Task: estimate the TPSS result for Mo₃Nb (Pm-3m, #221).
Answer: lowest ω_opt(Γ) (< 0 if imaginary) 130.7 cm-1